Simulation summary

Ge2Sn2Si3C (space group Amm2, #38) | r2SCAN (remark: doubtful: the cell and its end members may not have kept one structure) | enthalpy of mixing ΔH_mix from the Amm2 end members Ge2Si5C and Ge2Sn5C -3.029 meV/atom
Ta5V (space group Cmmm, #65) | PBEsol | isotropic aggregate VP 4.311 km/s | polycrystalline transverse sound velocity 2.024 km/s | Debye temperature from elastic constants 264.0 K
In4Al4NAs7 (space group R3m), at 3 GPa | r2SCAN | volume per atom 22.9 Å^3/atom
MgPtO3 (space group Cmcm, #63) | r2SCAN | E_f -1.55 eV per atom